HSE06 hybrid DFT run on chalcopyrite copper gallium ditelluride (I-42d, #122), uniaxially strained by -3% along [110] finished: mean transverse strain ε_trans = 0.800 %
r2SCAN meta-GGA run on wurtzite CdS (P63mc), -1% uniaxial strain along [0001] finished: mean transverse strain ε_trans = 0.326 %
r2SCAN meta-GGA run on Mg8Cu2AlZn (P422, #89), uniaxially strained by -0.5% along [001] finished: mean transverse strain ε_trans = 0.112 %
DFT (PBEsol) run on BaNiO3 (P63mc), +3% uniaxial strain along [11-20] finished: mean transverse strain ε_trans = -0.603 %
r2SCAN meta-GGA run on BeO (P42/mnm), -1% uniaxial strain along [001] finished: mean transverse strain ε_trans = 0.232 %
r2SCAN meta-GGA run on Pd2Si3 (P63/mmc), +2.4% uniaxial strain along [0001] finished: mean transverse strain ε_trans = -0.875 %
r2SCAN meta-GGA run on zinc carbodiimide (I-42d, #122), uniaxially strained by -1.5% along [110] finished: mean transverse strain ε_trans = 0.301 %
r2SCAN meta-GGA run on LaIrZn (P-6m2), +0.8% uniaxial strain along [1-100] finished: mean transverse strain ε_trans = -0.398 %
r2SCAN+D3(BJ) run on GeSbSe3 (R-3, #148), uniaxially strained by +0.5% along [1-100] finished: mean transverse strain ε_trans = -0.166 %
r2SCAN meta-GGA run on YScIn2N4 (P4mm, #99), uniaxially strained by -2% along [001] finished: mean transverse strain ε_trans = 0.670 %
HSE06+D3 run on Mg2Al2S2Se3 (P-3m1, #164), uniaxially strained by -3% along [1-100] finished: mean transverse strain ε_trans = 0.747 %
r2SCAN meta-GGA run on BeHgZn2S4 (R3m, #160), uniaxially strained by +1.5% along [1-100] finished: mean transverse strain ε_trans = -0.435 %
r2SCAN+rVV10 run on Ge2S3 (R-3), +2% uniaxial strain along [0001] finished: mean transverse strain ε_trans = -0.231 %
r2SCAN meta-GGA run on Au4Si (I-42m, #121), uniaxially strained by -3% along [110] finished: mean transverse strain ε_trans = 1.269 %
r2SCAN meta-GGA run on MgInAlO4 (R3m, #160), uniaxially strained by +3% along [0001] finished: mean transverse strain ε_trans = -0.838 %
HSE06 hybrid DFT run on K3ScCl6 (R-3, #148), uniaxially strained by +1.6% along [0001] finished: mean transverse strain ε_trans = -0.375 %
r2SCAN meta-GGA run on ScTlSnBr6 (P312, #149), uniaxially strained by +1.5% along [1-100] finished: mean transverse strain ε_trans = -0.715 %
r2SCAN meta-GGA run on ordered In0.5Al0.5N (P3m1, #156), uniaxially strained by +1.6% along [1-100] finished: mean transverse strain ε_trans = -0.414 %
r2SCAN meta-GGA run on HfTiSi (P4/nmm, #129), uniaxially strained by +0.8% along [110] finished: mean transverse strain ε_trans = -0.165 %
r2SCAN meta-GGA run on CV2 (P-3m1, #164), uniaxially strained by +2.4% along [11-20] finished: mean transverse strain ε_trans = -1.024 %
r2SCAN meta-GGA run on In7P2As3Sb2 (R3m), -1.5% uniaxial strain along [1-100] finished: mean transverse strain ε_trans = 0.443 %
r2SCAN meta-GGA run on CaMg2Sb2 (P-3m1, #164), uniaxially strained by +0.5% along [11-20] finished: mean transverse strain ε_trans = -0.125 %
r2SCAN+D3(BJ) run on BiSb3S4Te2 (Cm, #8), uniaxially strained by +2% along [010] finished: mean transverse strain ε_trans = -0.716 %
r2SCAN meta-GGA run on SrMgAg5 (I-4m2, #119), uniaxially strained by +0.75% along [001] finished: mean transverse strain ε_trans = -0.200 %
r2SCAN meta-GGA run on Ta4W (R-3m, #166), uniaxially strained by -3% along [11-20] finished: mean transverse strain ε_trans = 1.129 %
r2SCAN meta-GGA run on zircon-type LuVO4 (I41/amd), +2.4% uniaxial strain along [001] finished: mean transverse strain ε_trans = -0.677 %
r2SCAN meta-GGA run on Ti2PtNiGe2 (R3m, #160), uniaxially strained by +2% along [0001] finished: mean transverse strain ε_trans = -0.521 %
r2SCAN+D3(BJ) run on laitakarite (Bi4Se3), uniaxially strained by -3% along [1-100] finished: mean transverse strain ε_trans = 1.299 %
r2SCAN meta-GGA run on TlHF2 (R-3m, #166), uniaxially strained by -1% along [0001] finished: mean transverse strain ε_trans = 0.427 %
r2SCAN meta-GGA run on Ti2WIn (P4/mmm), +3% uniaxial strain along [110] finished: mean transverse strain ε_trans = -0.845 %
r2SCAN meta-GGA run on rutile germanium oxide (P42/mnm, #136), uniaxially strained by +2.4% along [110] finished: mean transverse strain ε_trans = -0.240 %
r2SCAN meta-GGA run on scheelite-type calcium wolframate, uniaxially strained by -1% along [001] finished: mean transverse strain ε_trans = 0.233 %